When a substitutional Au impurity at the Ni site (Au_Ni) (site 5 of 5) in Fe3Co4Ni5 (#6) (20% Au) is calculated with PBEsol, the electronic DOS in a window of about ±0.4 eV centered on the Fermi energy is 0.853 states/eV per atom, the spin polarization around the Fermi energy is -52.80 %, the total magnetic moment per cell is 16.86 μ_B and the maximum site-projected spin moment is 2.750 μ_B. We ran optB88-vdW on neutral interstitial C (C_i) in ε-triiron nitride (24-atom cell) and found that its electronic DOS in a window of about ±0.4 eV centered on the Fermi energy is 0.920 states/eV per atom, its spin polarization around the Fermi energy is -41.49 %, its total magnetic moment per cell is 31.54 μ_B and its maximum site-projected spin moment is 2.010 μ_B. When cubic Laves phase SrPd2 is calculated with r2SCAN, the electronic DOS in a window of about ±0.4 eV centered on the Fermi energy is 0.377 states/eV per atom. We ran PBE on a neutral Si interstitial in LaRuSi (P4/nmm) (24-atom cell) and found that its electronic DOS in a window of about ±0.4 eV centered on the Fermi energy is 0.631 states/eV per atom. We ran r2SCAN on ordered Ta0.5Nb0.5C (#187) and found that its electronic DOS in a window of about ±0.4 eV centered on the Fermi energy is 0.720 states/eV per atom. We ran r2SCAN on a neutral Si vacancy defect (v_Si) in fluorite-type cobalt disilicide (24-atom cell) and found that its electronic DOS in a window of about ±0.4 eV centered on the Fermi energy is 0.406 states/eV per atom. We ran PBEsol on SrInCdSb2 (#156) and found that its electronic DOS in a window of about ±0.4 eV centered on the Fermi energy is 0.278 states/eV per atom. When PtPdTe2S2 (#6) is calculated with vdW-DF-cx, the electronic DOS in a window of about ±0.4 eV centered on the Fermi energy is 0.360 states/eV per atom.